At the RPBE on rescaled r²SCAN geometries level, an isolated 1.24 nm thick (10-10) slab of ditantalum nitride (P-3m1) (14 atomic layers, symmetric Ta termination, as-cut d<sub>12</sub> = 0.89 Å to the subsurface Ta layer, T = 300 K, I ∥ [0001]) (remark: not checked against measurements; functionals differ widely on its moments) shows a ballistic conductance per width (Fermi level shifted by -0.2 eV) of 9.56 G₀/nm, a ballistic conductance per width (Fermi level shifted by -0.1 eV) of 10.3 G₀/nm, a ballistic conductance per width (Fermi level shifted by +0.1 eV) of 10.9 G₀/nm and a ballistic conductance per width (Fermi level shifted by +0.2 eV) of 9.94 G₀/nm.

At the DFT-r2SCAN level, an isolated 0.91 nm thick (010) slab of titanium monosilicide (Pnma) (5 atomic layers thick, [001] transport direction, T = 300 K) (remark: not checked against measurements; very sensitive to the Fermi level) shows a ballistic conductance per width of 1.64 G₀/nm, a ballistic conductance per cross-sectional area of 0.140 ×10¹⁵ S/m², a ratio to the bulk's ballistic conductance per area of 0.602 and a ratio to the bulk's conductivity (at the same constant relaxation time) of 0.298.

At the RPBE on rescaled r²SCAN geometries level, an isolated 0.64 nm thick (110) slab of hafnium nitride (Fm-3m) (4 atomic layers thick, [1-10] transport direction, T = 300 K) (remark: not checked against measurements; functionals differ widely on its moments; another spin state competes) shows a ballistic conductance per width (Fermi level shifted by -0.2 eV) of 6.22 G₀/nm, a ballistic conductance per width (Fermi level shifted by -0.1 eV) of 6.00 G₀/nm, a ballistic conductance per width (Fermi level shifted by +0.1 eV) of 6.91 G₀/nm and a ballistic conductance per width (Fermi level shifted by +0.2 eV) of 7.73 G₀/nm.

At the DFT-r2SCAN level, an isolated 1.1 nm thick (100) slab of cobalt monosilicide (P2<sub>1</sub>3) (20 atomic planes, top and bottom Co/Si-terminated and truncated 0.87 Å above the next Co/Si plane, ordered Cl adatoms on the top face at a coverage of 5.2 nm⁻², 300 K, in-plane transport along the less conducting <100> axis) (remark: not checked against measurements; magnetic here, unlike the bulk, perhaps spuriously; functionals differ widely on its moments) shows a ballistic conductance per width of 1.94 G₀/nm, a ballistic conductance per cross-sectional area of 0.137 ×10¹⁵ S/m², a ratio to the bulk's ballistic conductance per area of 2.08, a ratio to the bulk's conductivity (at the same constant relaxation time) of 1.85, a share of the ballistic conductance in the better-conducting spin channel of 52 % and a ratio to the clean film's ballistic conductance (along the same crystal direction) of 0.833.

At the RPBE on rescaled r²SCAN geometries level, a free-standing 1.14 nm thick (110) film of Cu (Fm-3m) (9 atomic layers, with 5.5 Cl atoms/nm² adsorbed in an ordered layer on the top face, 300 K, current along [001]) (remark: not checked against measurements) shows a ballistic conductance per width (Fermi level shifted by -0.2 eV) of 10.2 G₀/nm, a ballistic conductance per width (Fermi level shifted by -0.1 eV) of 10.9 G₀/nm, a ballistic conductance per width (Fermi level shifted by +0.1 eV) of 11.0 G₀/nm and a ballistic conductance per width (Fermi level shifted by +0.2 eV) of 11.2 G₀/nm.

At the PBEsol on rescaled r²SCAN geometries level, a free-standing 0.86 nm thick (010) film of PdSi (Pnma) (5 atomic layers, 300 K, current along [100]) (remark: not checked against measurements) shows a ballistic conductance per width of 5.55 G₀/nm, a ballistic conductance per cross-sectional area of 0.502 ×10¹⁵ S/m², a ratio to the bulk's ballistic conductance per area of 0.830 and a ratio to the bulk's conductivity (at the same constant relaxation time) of 0.419.

At the PBEsol + non-self-consistent spin-orbit coupling on rescaled r²SCAN geometries level, a free-standing 0.45 nm thick (101) film of Al3Hf (I4/mmm) (D022 structure, 5 atomic layers, both faces Al-terminated and cut 0.90 Å above the next Al layer, 300 K, current along [010]) (remark: not checked against measurements) shows a ballistic conductance per width (Fermi level shifted by -0.2 eV) of 3.19 G₀/nm, a ballistic conductance per width (Fermi level shifted by -0.1 eV) of 3.46 G₀/nm, a ballistic conductance per width (Fermi level shifted by +0.1 eV) of 5.40 G₀/nm and a ballistic conductance per width (Fermi level shifted by +0.2 eV) of 5.29 G₀/nm.

At the DFT-PBEsol level, an isolated 0.4 nm thick (111) slab of nickel (Fm-3m) (2 atomic layers thick, [10-1] transport direction, T = 300 K) (remark: not checked against measurements) shows a ballistic conductance per width of 8.82 G₀/nm, a ballistic conductance per cross-sectional area of 1.71 ×10¹⁵ S/m², a ratio to the bulk's ballistic conductance per area of 0.898, a ratio to the bulk's conductivity (at the same constant relaxation time) of 0.962 and a share of the ballistic conductance in the majority spin channel of 34 %.

At the RPBE on rescaled r²SCAN geometries level, an isolated 0.39 nm thick (0001) slab of Al<sub>3</sub>Ir (P6<sub>3</sub>/mmc) (atomic layers: 3, termination: Al on Al/Ir (both surfaces), as-cut outer layer spacing: 1.32 Å, temperature: 300 K, current direction: [11-20]) (remark: not checked against measurements; very sensitive to the Fermi level; run without spin, though it may be magnetic) shows a ballistic conductance per width of 3.62 G₀/nm, a ballistic conductance per cross-sectional area of 0.716 ×10¹⁵ S/m², a ratio to the bulk's ballistic conductance per area of 2.77 and a ratio to the bulk's conductivity (at the same constant relaxation time) of 1.35.

According to PBEsol + non-self-consistent spin-orbit coupling on rescaled r²SCAN geometries, an isolated 4.01 nm thick (110) slab of ruthenium aluminide (Pm-3m) (19 atomic layers thick, [001] transport direction, T = 300 K) (remark: not checked against measurements; a slightly lower magnetic state may exist) has a ballistic conductance per width (Fermi level shifted by -0.2 eV) of 63.9 G₀/nm, a ballistic conductance per width (Fermi level shifted by -0.1 eV) of 63.8 G₀/nm, a ballistic conductance per width (Fermi level shifted by +0.1 eV) of 56.8 G₀/nm and a ballistic conductance per width (Fermi level shifted by +0.2 eV) of 51.6 G₀/nm.

According to PBEsol + non-self-consistent spin-orbit coupling on rescaled r²SCAN geometries, an isolated 0.73 nm thick (100) slab of PtAl (P2<sub>1</sub>3) (ordered adsorption of 4.2 O atoms per nm² on the upper surface of a film 6 atomic layers thick, both surfaces ending in Al/Pt and cut 0.92 Å above the next Al/Pt layer, current flow at 300 K along the in-plane <100> direction that conducts better) (remark: not checked against measurements) has a ballistic conductance per width of 3.04 G₀/nm, a ballistic conductance per cross-sectional area of 0.323 ×10¹⁵ S/m², a ratio to the bulk's ballistic conductance per area of 1.63, a ratio to the bulk's conductivity (at the same constant relaxation time) of 1.06 and a ratio to the clean film's ballistic conductance (along the same crystal direction) of 0.722.

According to PBEsol on rescaled r²SCAN geometries, a free-standing 1.21 nm thick (110) film of Rh (Fm-3m) (9 atomic layers, with 9.8 N atoms/nm² adsorbed in an ordered layer on the top face, 300 K, current along [1-10]) (remark: not checked against measurements; functionals differ widely on its moments) has a ballistic conductance per width (Fermi level shifted by -0.2 eV) of 25.1 G₀/nm, a ballistic conductance per width (Fermi level shifted by -0.1 eV) of 25.0 G₀/nm, a ballistic conductance per width (Fermi level shifted by +0.1 eV) of 22.2 G₀/nm and a ballistic conductance per width (Fermi level shifted by +0.2 eV) of 23.1 G₀/nm.

At the DFT-r2SCAN level, an isolated 1.83 nm thick (112) slab of diplatinum silicide (I4/mmm) (9 atomic layers thick, [1-10] transport direction, T = 300 K) (remark: not checked against measurements) shows a ballistic conductance per width of 8.06 G₀/nm, a ballistic conductance per cross-sectional area of 0.341 ×10¹⁵ S/m², a ratio to the bulk's ballistic conductance per area of 0.632 and a ratio to the bulk's conductivity (at the same constant relaxation time) of 0.390.

At the DFT-PBEsol level, an isolated 0.79 nm thick (0001) slab of cobalt (P6<sub>3</sub>/mmc) (4 atomic planes, ordered array of 9.6 O adatoms per nm² on the upper surface, at 300 K, current flow in the [1-100] direction) (remark: not checked against measurements) shows a ballistic conductance per width of 10.7 G₀/nm, a ballistic conductance per cross-sectional area of 1.04 ×10¹⁵ S/m², a ratio to the bulk's ballistic conductance per area of 0.960, a ratio to the bulk's conductivity (at the same constant relaxation time) of 0.621 and a share of the ballistic conductance in the majority spin channel of 38 %.

At the PBEsol on rescaled r²SCAN geometries level, an isolated 2.95 nm thick (110) slab of titanium aluminide (P4/mmm) (four-atom-cell indexing, 21 atomic layers, symmetric Al termination, T = 300 K, current direction [001]) (remark: not checked against measurements; functionals differ widely on its moments) shows a ballistic conductance per width of 24.1 G₀/nm, a ballistic conductance per cross-sectional area of 0.636 ×10¹⁵ S/m², a ratio to the bulk's ballistic conductance per area of 0.858 and a ratio to the bulk's conductivity (at the same constant relaxation time) of 0.718.

According to PBEsol + non-self-consistent spin-orbit coupling on rescaled r²SCAN geometries, an isolated 1.17 nm thick (101) slab of ditantalum silicide (I4/mcm) (atomic layers: 18, termination: Ta on Si (both faces), unrelaxed first interlayer spacing: 0.34 Å, temperature: 300 K, current direction: [010]) (remark: not checked against measurements) has a ballistic conductance per width (Fermi level shifted by -0.2 eV) of 3.87 G₀/nm, a ballistic conductance per width (Fermi level shifted by -0.1 eV) of 3.45 G₀/nm, a ballistic conductance per width (Fermi level shifted by +0.1 eV) of 3.57 G₀/nm and a ballistic conductance per width (Fermi level shifted by +0.2 eV) of 3.82 G₀/nm.

At the DFT-r2SCAN level, an isolated 2.9 nm thick (0001) slab of rhenium (P6<sub>3</sub>/mmc) (13 atomic layers thick, [11-20] transport direction, T = 300 K) (remark: not checked against measurements; a lower magnetic state may have been missed) shows a ballistic conductance per width of 40.6 G₀/nm, a ballistic conductance per cross-sectional area of 1.08 ×10¹⁵ S/m², a ratio to the bulk's ballistic conductance per area of 0.976 and a ratio to the bulk's conductivity (at the same constant relaxation time) of 0.950.

At the PBEsol on rescaled r²SCAN geometries level, an isolated 1.24 nm thick (010) slab of titanium disilicide (Fddd) (18-atomic-layer slab, a shortest and c longest, Si termination on both sides, each cut 0.72 Å above the next Ti plane, ordered N overlayer adsorbed on the top side at a coverage of 4.9 atoms nm⁻², T = 300 K, I ∥ [10-1]) (remark: not checked against measurements; partly reconstructed from the ideal cut) shows a ballistic conductance per width of 5.58 G₀/nm, a ballistic conductance per cross-sectional area of 0.351 ×10¹⁵ S/m², a ratio to the bulk's ballistic conductance per area of 0.600, a ratio to the bulk's conductivity (at the same constant relaxation time) of 0.422 and a ratio to the clean film's ballistic conductance (along the same crystal direction) of 0.762.

At the RPBE on rescaled r²SCAN geometries level, an isolated 1.03 nm thick (0001) slab of Pd<sub>2</sub>Al<sub>3</sub> (P-3m1) (atomic layers: 10, termination: Al on Pd (both faces), unrelaxed first interlayer spacing: 1.02 Å, temperature: 300 K, current direction: [1-100]) (remark: not checked against measurements) shows a ballistic conductance per width of 7.07 G₀/nm, a ballistic conductance per cross-sectional area of 0.524 ×10¹⁵ S/m², a ratio to the bulk's ballistic conductance per area of 0.936 and a ratio to the bulk's conductivity (at the same constant relaxation time) of 0.990.

According to RPBE on rescaled r²SCAN geometries, an isolated 1.78 nm thick (10-11) slab of titanium (P6<sub>3</sub>/mmc) (16 atomic layers, both surfaces Ti-terminated and cleaved 0.37 Å above the next layer, T = 300 K, transport along [11-2-3]) (remark: not checked against measurements; functionals differ widely on its moments) has a ballistic conductance per width of 8.28 G₀/nm, a ballistic conductance per cross-sectional area of 0.356 ×10¹⁵ S/m², a ratio to the bulk's ballistic conductance per area of 0.531, a ratio to the bulk's conductivity (at the same constant relaxation time) of 0.319 and a share of the ballistic conductance in the majority spin channel of 49 %.

According to PBEsol + non-self-consistent spin-orbit coupling on rescaled r²SCAN geometries, an isolated 1.79 nm thick (100) slab of tantalum carbide (Fm-3m) (8 atomic layers thick, [011] transport direction, T = 300 K) (remark: not checked against measurements) has a ballistic conductance per width of 23.1 G₀/nm, a ballistic conductance per cross-sectional area of 1.01 ×10¹⁵ S/m², a ratio to the bulk's ballistic conductance per area of 0.932 and a ratio to the bulk's conductivity (at the same constant relaxation time) of 0.796.

According to PBEsol + non-self-consistent spin-orbit coupling on rescaled r²SCAN geometries, a free-standing 1.06 nm thick (110) film of OsAl (Pm-3m) (5 atomic layers, 300 K, current along [001]) (remark: not checked against measurements) has a ballistic conductance per width (Fermi level shifted by -0.2 eV) of 13.9 G₀/nm, a ballistic conductance per width (Fermi level shifted by -0.1 eV) of 13.8 G₀/nm, a ballistic conductance per width (Fermi level shifted by +0.1 eV) of 13.0 G₀/nm and a ballistic conductance per width (Fermi level shifted by +0.2 eV) of 11.9 G₀/nm.

According to DFT-r2SCAN, an isolated 1.3 nm thick (0001) slab of tantalum nitride (P-6m2) (9-atomic-layer slab, Ta termination on both surfaces, ordered F overlayer adsorbed on the upper one at a coverage of 6.7 atoms/nm², 300 K, current ∥ [1-100]) (remark: not checked against measurements; a slightly lower magnetic state may exist) has a ballistic conductance per width (Fermi level shifted by -0.2 eV) of 6.98 G₀/nm, a ballistic conductance per width (Fermi level shifted by -0.1 eV) of 5.99 G₀/nm, a ballistic conductance per width (Fermi level shifted by +0.1 eV) of 4.46 G₀/nm and a ballistic conductance per width (Fermi level shifted by +0.2 eV) of 3.67 G₀/nm.

At the RPBE on rescaled r²SCAN geometries level, an isolated 2.95 nm thick (001) slab of niobium arsenide (I4<sub>1</sub>md) (asymmetric slab of 20 atomic layers, Nb-terminated top surface, 300 K, transport along the higher-conductivity in-plane <100> direction) (remark: not checked against measurements) shows a ballistic conductance per width of 7.62 G₀/nm, a ballistic conductance per cross-sectional area of 0.199 ×10¹⁵ S/m², a ratio to the bulk's ballistic conductance per area of 3.72, a ratio to the bulk's conductivity (at the same constant relaxation time) of 2.83 and a share of the ballistic conductance in the majority spin channel of 48 %.